Compound & Case & Method & Remark & NQCC C_Q for ¹⁷O [MHz] \\
\hline
amorphous InGaZnO4 & O atom (bonded to 1 In, 1 Ga and 1 Zn; 2.82 Å from the defect) at an O vacancy (charge 0; the missing O was bonded to 2 In and 1 Ga; nearest metals In at 1.4 Å, Ga at 1.7 Å, In at 2.2 Å, Ga at 3.7 Å and Ga at 3.7 Å) & HSE06 on r²SCAN geometries & such values missed their lab check; a learned potential made the glass & 5.49 \\